Formula  System  Functional  Remark  Result
shorted capacitor of wurtzite Al0.67Sc0.33N (0001) on Pt(111) and under Ti-ended TiN(111)  8 cation planes thick, ordered alloy with zigzag chains of the rarer cation, fcc Pt and rock-salt TiN strained to fit the film, abrupt single-domain model, polarized toward the top interface  PBEsol on r2SCAN+rVV10 geometries  the same calculation in HSE06 missed its lab check; the top electrode is strained by up to 5.6%  electron barrier (interface that the polarization points away from) 1.57 eV; electron barrier (interface that the polarization points toward) 1.43 eV; hole barrier (interface that the polarization points away from) 1.24 eV; hole barrier (interface that the polarization points toward) 1.38 eV
orthorhombic (Pca2_1) Hf0.5Zr0.5O2(001) ferroelectric capacitor with Ti-terminated TiN(111) electrodes at zero bias  8 cation planes thick, ordered alloy, rock-salt TiN strained to fit the film, abrupt single-domain model, polarization counted from cubic fluorite, with 1 O added for each outermost cation at its top interface, polarized away from the top interface  PBEsol on r2SCAN+rVV10 geometries  the same calculation in HSE06 missed its lab check; the film became distorted at an interface  electron barrier (interface that the polarization points away from) 1.26 eV; electron barrier (interface that the polarization points toward) 0.37 eV; hole barrier (interface that the polarization points away from) 2.73 eV; hole barrier (interface that the polarization points toward) 3.62 eV
short-circuited NbN(111)/Ga0.67Sc0.33N(0001)/NbN(111) capacitor with a wurtzite film and Nb-terminated electrodes  8 cation planes thick, ordered alloy with zigzag chains of the rarer cation, rock-salt NbN strained to fit the film, abrupt single-domain model  r2SCAN+rVV10  the same calculation in HSE06 missed its lab check; the electrode is strained by up to 6.2%  electron barrier (interface that the polarization points away from) 1.16 eV; electron barrier (interface that the polarization points toward) 1.02 eV; hole barrier (interface that the polarization points away from) 2.34 eV; hole barrier (interface that the polarization points toward) 2.47 eV
shorted MIM capacitor with a wurtzite AlN(0001) dielectric and Ag(110) electrodes  8 cation planes thick, fcc Ag strained to fit the film, abrupt single-domain model  LDA on r2SCAN+rVV10 geometries  the same calculation in HSE06 missed its lab check; the electrode is strained by up to 7.0%; an electrode reconstructed  electron barrier (interface that the polarization points away from) 3.49 eV; electron barrier (interface that the polarization points toward) 2.20 eV; hole barrier (interface that the polarization points away from) 0.79 eV; hole barrier (interface that the polarization points toward) 2.08 eV
slab of Pca2_1 ZrO2(111) in contact on both sides with the Si face of short-circuited CoSi2(111) electrodes  6 cation planes thick, fluorite-type CoSi2 strained to fit the film, abrupt single-domain model, polarization counted from cubic fluorite  PBEsol with a finer k-mesh on r2SCAN+rVV10 geometries  the same calculation in HSE06 missed its lab check  electron barrier (interface that the polarization points away from) 1.11 eV; electron barrier (interface that the polarization points toward) 1.21 eV; hole barrier (interface that the polarization points away from) 2.75 eV; hole barrier (interface that the polarization points toward) 2.64 eV
a shorted capacitor of wurtzite Al0.67Sc0.33N (0001) between C-ended TiC(111) electrodes  8 cation planes thick, ordered alloy with zigzag chains of the rarer cation, rock-salt TiC strained to fit the film, single domain  HSE06 band edges on the r2SCAN+rVV10 line-up  this method missed its lab check; the electrode is strained by up to 7.1%; an electrode reconstructed; an interface reacted; a band edge is near the Fermi level in r2SCAN+rVV10, so carriers may spill into the film  electron barrier (interface that the polarization points away from) 3.22 eV; electron barrier (interface that the polarization points toward) 1.71 eV; hole barrier (interface that the polarization points away from) 0.59 eV; hole barrier (interface that the polarization points toward) 2.10 eV
shorted MIM capacitor with a wurtzite AlN(0001) dielectric and Mo(111) electrodes  8 cation planes thick, bcc Mo strained to fit the film, abrupt single-domain model  PBEsol on r2SCAN+rVV10 geometries  the same calculation in HSE06 missed its lab check; an electrode reconstructed  electron barrier (interface that the polarization points away from) 2.34 eV; electron barrier (interface that the polarization points toward) 2.32 eV; hole barrier (interface that the polarization points away from) 1.89 eV; hole barrier (interface that the polarization points toward) 1.90 eV
HfO2 (tetragonal, P42/nmc, (100) orientation) between the Si-terminated (001) faces of two CoSi2 electrodes shorted together  8 cation planes thick, clamped to the polar phase's lattice, pseudocubic indices, fourfold axis in the plane along the polar phase's long axis, fluorite-type CoSi2 strained to fit the film, abrupt single-domain model  r2SCAN+rVV10  the same calculation in HSE06 missed its lab check; the electrode is strained by up to 5.6%; the film's middle turned polar  electron barrier (mean of both interfaces) 2.03 eV; hole barrier (mean of both interfaces) 2.94 eV
a shorted capacitor of wurtzite Al0.67Sc0.33N (0001) between Re(0001) electrodes  8 cation planes thick, ordered alloy with zigzag chains of the rarer cation, hcp Re strained to fit the film, abrupt single-domain model  LDA on r2SCAN+rVV10 geometries  the same calculation in HSE06 missed its lab check  electron barrier (interface that the polarization points away from) 0.91 eV; electron barrier (interface that the polarization points toward) 1.01 eV; hole barrier (interface that the polarization points away from) 1.88 eV; hole barrier (interface that the polarization points toward) 1.78 eV
Pt(001)/P4mm-BaTiO3(001)/Pt(001) junction in short circuit  25 cation planes thick, ending in TiO2, fcc Pt strained to fit the film, abrupt single-domain model  PBEsol on r2SCAN+rVV10 geometries  the same calculation in HSE06 missed its lab check; carriers spilled into the film in r2SCAN+rVV10, so barriers and fields reflect a pinned band edge, not the interface  electron barrier (interface that the polarization points away from) 0.26 eV; electron barrier (interface that the polarization points toward) -0.24 eV; hole barrier (interface that the polarization points away from) 1.56 eV; hole barrier (interface that the polarization points toward) 2.06 eV
a shorted capacitor of polar (Pca21) HfO2 (001) between Hf(0001) electrodes  8 cation planes thick, hcp Hf strained to fit the film, abrupt single-domain model, polarization counted from cubic fluorite  TASK on r2SCAN+rVV10 geometries  the same calculation in HSE06 missed its lab check; the electrode is strained by up to 5.6%  electron barrier (interface that the polarization points away from) 1.62 eV; electron barrier (interface that the polarization points toward) 2.07 eV; hole barrier (interface that the polarization points away from) 4.24 eV; hole barrier (interface that the polarization points toward) 3.79 eV
Al(001)/P4mm-BaTiO3(001)/Al(001) junction in short circuit  17 cation planes thick, ending in TiO2, fcc Al strained to fit the film, abrupt single-domain model  TASK on r2SCAN+rVV10 geometries  the same calculation in HSE06 missed its lab check; carriers spilled into the film in r2SCAN+rVV10, so barriers and fields reflect a pinned band edge, not the interface  electron barrier (interface that the polarization points away from) -0.19 eV; electron barrier (interface that the polarization points toward) -0.19 eV; hole barrier (interface that the polarization points away from) 2.80 eV; hole barrier (interface that the polarization points toward) 2.80 eV
short-circuited TaN(111)/Al0.75Y0.25N(0001)/TaN(111) capacitor with a wurtzite film and Ta-terminated electrodes  8 cation planes thick, ordered alloy with zigzag chains of the rarer cation, rock-salt TaN strained to fit the film, abrupt single-domain model  PBEsol on r2SCAN+rVV10 geometries  the same calculation in HSE06 missed its lab check; the electrode is strained by up to 7.8%; an electrode reconstructed  electron barrier (interface that the polarization points away from) 0.74 eV; electron barrier (interface that the polarization points toward) 1.11 eV; hole barrier (interface that the polarization points away from) 1.99 eV; hole barrier (interface that the polarization points toward) 1.62 eV
(001)-oriented polar orthorhombic HfO2 (space group Pca2_1) between short-circuited (110)-oriented tungsten electrodes  8 cation planes thick, bcc W strained to fit the film, abrupt single-domain model, polarization counted from cubic fluorite  RPBE on r2SCAN+rVV10 geometries  the same calculation in HSE06 missed its lab check  electron barrier (interface that the polarization points away from) 1.80 eV; electron barrier (interface that the polarization points toward) 2.06 eV; hole barrier (interface that the polarization points away from) 2.79 eV; hole barrier (interface that the polarization points toward) 2.53 eV
(001)-oriented polar orthorhombic Hf0.5Zr0.5O2 (space group Pca2_1) between short-circuited (110)-oriented platinum electrodes  8 cation planes thick, ordered alloy, fcc Pt strained to fit the film, abrupt single-domain model, polarization counted from cubic fluorite  PBEsol on r2SCAN+rVV10 geometries  the same calculation in HSE06 missed its lab check; the electrode is strained by up to 5.7%; an electrode reconstructed  electron barrier (interface that the polarization points away from) 2.29 eV; electron barrier (interface that the polarization points toward) 2.74 eV; hole barrier (interface that the polarization points away from) 1.76 eV; hole barrier (interface that the polarization points toward) 1.30 eV
orthorhombic (Pca2_1) HfO2(111) ferroelectric capacitor with W-terminated WN(0001) electrodes at zero bias  6 cation planes thick, NiAs-type WN strained to fit the film, abrupt single-domain model, polarization counted from cubic fluorite  HSE06 band edges on the r2SCAN+rVV10 line-up  this method missed its lab check; the electrode is strained by up to 5.0%  electron barrier (interface that the polarization points away from) 2.05 eV; electron barrier (interface that the polarization points toward) 2.77 eV; hole barrier (interface that the polarization points away from) 4.07 eV; hole barrier (interface that the polarization points toward) 3.35 eV
slab of Pca2_1 HfO2(001) in contact on both sides with the Si face of short-circuited NiSi2(001) electrodes  8 cation planes thick, fluorite-type NiSi2 strained to fit the film, abrupt single-domain model, polarization counted from cubic fluorite  HSE06 band edges on the r2SCAN+rVV10 line-up  this method missed its lab check; the electrode is strained by up to 6.7%; an electrode reconstructed  electron barrier (interface that the polarization points away from) 2.25 eV; electron barrier (interface that the polarization points toward) 1.96 eV; hole barrier (interface that the polarization points away from) 3.86 eV; hole barrier (interface that the polarization points toward) 4.15 eV
a shorted capacitor of wurtzite Al0.67Sc0.33N (0001) between Al(111) electrodes  8 cation planes thick, ordered alloy with zigzag chains of the rarer cation, fcc Al strained to fit the film, abrupt single-domain model, with 1/3 O added for each outermost cation at its top interface, polarized away from the top interface  LDA on r2SCAN+rVV10 geometries  the same calculation in HSE06 missed its lab check; an electrode reconstructed  electron barrier (interface that the polarization points away from) 1.47 eV; electron barrier (interface that the polarization points toward) 0.66 eV; hole barrier (interface that the polarization points away from) 1.05 eV; hole barrier (interface that the polarization points toward) 1.86 eV
a shorted capacitor of polar (Pca21) ZrO2 (001) between Ti-ended TiN(111) electrodes  8 cation planes thick, rock-salt TiN strained to fit the film, abrupt single-domain model, polarization counted from cubic fluorite  HSE06 band edges on the r2SCAN+rVV10 line-up  this method missed its lab check; a band edge is near the Fermi level in r2SCAN+rVV10, so carriers may spill into the film  electron barrier (interface that the polarization points away from) 1.26 eV; electron barrier (interface that the polarization points toward) 0.64 eV; hole barrier (interface that the polarization points away from) 4.31 eV; hole barrier (interface that the polarization points toward) 4.93 eV
(001)-oriented polar orthorhombic Hf0.5Zr0.5O2 (space group Pca2_1) between short-circuited (0001)-oriented ruthenium electrodes  8 cation planes thick, ordered alloy, hcp Ru strained to fit the film, abrupt single-domain model, polarization counted from cubic fluorite  HSE06 band edges on the r2SCAN+rVV10 line-up  this method missed its lab check; the electrode is strained by up to 5.9%  electron barrier (interface that the polarization points away from) 2.56 eV; electron barrier (interface that the polarization points toward) 2.77 eV; hole barrier (interface that the polarization points away from) 3.22 eV; hole barrier (interface that the polarization points toward) 3.01 eV
shorted MIM capacitor with a wurtzite GaN(0001) dielectric and Cu(111) electrodes  8 cation planes thick, fcc Cu strained to fit the film, abrupt single-domain model  HSE06 band edges on the r2SCAN+rVV10 line-up  this method missed its lab check; in GaN, electron barriers came out too high and hole barriers too low  electron barrier (interface that the polarization points away from) 1.45 eV; electron barrier (interface that the polarization points toward) 1.55 eV; hole barrier (interface that the polarization points away from) 1.81 eV; hole barrier (interface that the polarization points toward) 1.71 eV
short-circuited RuO2(101)/P4mm-PbZr0.5Ti0.5O3(001)/RuO2(101) heterostructure with O-terminated RuO2 at both interfaces  11 cation planes thick, ending in PbO, ordered alloy, rutile RuO2 strained to fit the film, single domain  TASK on r2SCAN+rVV10 geometries  the same calculation in HSE06 missed its lab check; the electrode is strained by up to 5.5%; an interface reacted  electron barrier (interface that the polarization points away from) 2.32 eV; electron barrier (interface that the polarization points toward) 1.26 eV; hole barrier (interface that the polarization points away from) 1.10 eV; hole barrier (interface that the polarization points toward) 2.16 eV
a shorted capacitor of wurtzite AlN (0001) between Pt(111) electrodes  10 cation planes thick, fcc Pt strained to fit the film, abrupt single-domain model  RPBE on r2SCAN+rVV10 geometries  the same calculation in HSE06 missed its lab check; an electrode reconstructed  electron barrier (interface that the polarization points away from) 3.03 eV; electron barrier (interface that the polarization points toward) 3.06 eV; hole barrier (interface that the polarization points away from) 1.31 eV; hole barrier (interface that the polarization points toward) 1.29 eV
a shorted capacitor of wurtzite Al0.75Sc0.25N (0001) between C-ended TaC(111) electrodes  8 cation planes thick, ordered alloy with zigzag chains of the rarer cation, rock-salt TaC strained to fit the film, abrupt single-domain model  r2SCAN+rVV10  the same calculation in HSE06 missed its lab check  electron barrier (interface that the polarization points away from) 2.12 eV; electron barrier (interface that the polarization points toward) 2.87 eV; hole barrier (interface that the polarization points away from) 2.11 eV; hole barrier (interface that the polarization points toward) 1.35 eV